Calculated properties

Cr2MgF12 (P-1)
functional: r2SCAN+U+rVV10
Cr 3d orbital occupancy per atom: 3.6
occupied Cr 3d band centre relative to the VBM: -4.57 eV
F 2p orbital occupancy per atom: 5.5
occupied F 2p band centre relative to the VBM: -3.08 eV

Pt5Ni5Fe2 (C2/m)
functional: DFT (r2SCAN)
Fe 3d orbital occupancy per atom: 6.5
mean energy of the filled iron 3d states measured from the Fermi level: -3.79 eV
Ni 3d orbital occupancy per atom: 8.8
mean energy of the filled nickel 3d states measured from the Fermi level: -2.05 eV
Pt 5d orbital occupancy per atom: 9.0
mean energy of the filled platinum 5d states measured from the Fermi level: -3.81 eV

La4O4Se3 (Amm2)
functional: DFT (r2SCAN)
Se 4p orbital occupancy per atom: 4.5
occupied Se 4p band centre relative to the VBM: -1.92 eV

HfSrBaO4 (I4mm)
functional: DFT (r2SCAN)
Ba 5p orbital occupancy per atom: 5.9
occupied Ba 5p band centre relative to the VBM: -10.44 eV
Hf 5d orbital occupancy per atom: 1.8
occupied Hf 5d band centre relative to the VBM: -2.74 eV
O 2p orbital occupancy per atom: 5.2
occupied O 2p band centre relative to the VBM: -1.50 eV

In4Mg3 (I4/mmm)
functional: DFT (r2SCAN)
In 5s orbital occupancy per atom: 1.4
mean energy of the filled indium 5s states measured from the Fermi level: -5.17 eV
In 5p orbital occupancy per atom: 2.4
mean energy of the filled indium 5p states measured from the Fermi level: -3.13 eV

Sc9Te2 (Cmc21)
functional: DFT (r2SCAN)
Sc 3d orbital occupancy per atom: 1.9
mean energy of the filled scandium 3d states measured from the Fermi level: -0.95 eV
Te 5s orbital occupancy per atom: 1.7
mean energy of the filled tellurium 5s states measured from the Fermi level: -12.77 eV
Te 5p orbital occupancy per atom: 4.6
mean energy of the filled tellurium 5p states measured from the Fermi level: -4.59 eV

AuPdRhBa6 (P-31c)
functional: DFT (r2SCAN)
Au 5d orbital occupancy per atom: 9.9
mean energy of the filled gold 5d states measured from the Fermi level: -4.57 eV

Fe2Zr6N (P21/c)
functional: DFT (r2SCAN)
Zr 4d orbital occupancy per atom: 3.0
mean energy of the filled zirconium 4d states measured from the Fermi level: -1.82 eV
Fe 3d orbital occupancy per atom: 6.9
mean energy of the filled iron 3d states measured from the Fermi level: -1.95 eV
N 2p orbital occupancy per atom: 4.1
mean energy of the filled nitrogen 2p states measured from the Fermi level: -4.84 eV

Li7SbAs4 (C2/c)
functional: DFT (r2SCAN)
Sb 5s orbital occupancy per atom: 1.4
occupied Sb 5s band centre relative to the VBM: -10.21 eV
Sb 5p orbital occupancy per atom: 2.9
As 4s orbital occupancy per atom: 1.7
occupied As 4s band centre relative to the VBM: -9.89 eV
As 4p orbital occupancy per atom: 4.5

Ag3Br3Cl2 (Cm)
functional: r2SCAN+rVV10
Ag 4d orbital occupancy per atom: 9.7
mean energy of the filled silver 4d states measured from the Fermi level: -3.18 eV
Br 4p orbital occupancy per atom: 5.4
mean energy of the filled bromine 4p states measured from the Fermi level: -2.64 eV
Cl 3p orbital occupancy per atom: 5.5
mean energy of the filled chlorine 3p states measured from the Fermi level: -2.76 eV

RhVZr2 (P4/mmm)
functional: DFT (r2SCAN)
Zr 4d orbital occupancy per atom: 3.1
mean energy of the filled zirconium 4d states measured from the Fermi level: -2.32 eV
V 3d orbital occupancy per atom: 3.8
mean energy of the filled vanadium 3d states measured from the Fermi level: -1.73 eV
Rh 4d orbital occupancy per atom: 8.3
mean energy of the filled rhodium 4d states measured from the Fermi level: -3.11 eV

C12H20N6O2 (P-1)
functional: r2SCAN+rVV10
C 2p orbital occupancy per atom: 2.7
occupied C 2p band centre relative to the VBM: -5.14 eV
H 1s orbital occupancy per atom: 0.7
occupied H 1s band centre relative to the VBM: -5.25 eV
O 2p orbital occupancy per atom: 4.7
occupied O 2p band centre relative to the VBM: -3.41 eV

Bi6LaCa (P4/mmm)
functional: r2SCAN+rVV10
La 5d orbital occupancy per atom: 2.1
La 4f orbital occupancy per atom: 0.2
mean energy of the filled lanthanum 4f states measured from the Fermi level: -1.12 eV
Bi 6s orbital occupancy per atom: 1.9
mean energy of the filled bismuth 6s states measured from the Fermi level: -10.92 eV
Bi 6p orbital occupancy per atom: 3.3

Ni2YGe2 (P4/nmm)
functional: DFT (r2SCAN)
Y 4d orbital occupancy per atom: 2.2
mean energy of the filled yttrium 4d states measured from the Fermi level: -2.84 eV
Ni 3d orbital occupancy per atom: 8.9
mean energy of the filled nickel 3d states measured from the Fermi level: -2.18 eV
Ge 4s orbital occupancy per atom: 1.4
mean energy of the filled germanium 4s states measured from the Fermi level: -9.27 eV

Ga10NiY2 (I4/mmm)
functional: DFT (r2SCAN)
Ga 4p orbital occupancy per atom: 2.2
mean energy of the filled gallium 4p states measured from the Fermi level: -4.22 eV

IrWNb14 (Cmmm)
functional: DFT (r2SCAN)
Nb 4d orbital occupancy per atom: 4.2
mean energy of the filled niobium 4d states measured from the Fermi level: -1.78 eV
W 5d orbital occupancy per atom: 5.0
mean energy of the filled tungsten 5d states measured from the Fermi level: -2.00 eV
Ir 5d orbital occupancy per atom: 7.8
mean energy of the filled iridium 5d states measured from the Fermi level: -3.52 eV